First-principles data

compound & symmetry & case & theory & substitution energy [eV] \\
\hline
NbTi$_3$CN$_3$ & R3m & Mn atom occupying a Ti lattice site ($\mathrm{Mn_{Ti}}$) (site 1 of 3), substituted fraction x = 1/12 & MACE-MPA-0 (machine-learned potential) & 3.24 \\
ordered Ge$_{1.5}$Si$_{1.5}$N$_4$ & Pm & S atom occupying a N lattice site ($\mathrm{S_{N}}$) (site 3 of 8), substituted fraction x = 1/16 & LDA & 3.80 \\